When Ba2AgSbO6 in I4/m is calculated with DFT (r2SCAN), the minimum antimony–oxygen bond distance d_min is 1.94 angstrom, the minimum silver–oxygen bond distance d_min is 2.03 angstrom and the minimum barium–oxygen bond distance d_min is 2.80 angstrom. When Ba₆TeSe₃S₂ in #12 is calculated with r²SCAN+rVV10, the minimum barium–sulfur bond distance d_min is 3.22 angstrom, the minimum barium–selenium bond distance d_min is 3.23 angstrom and the minimum barium–tellurium bond distance d_min is 3.39 angstrom.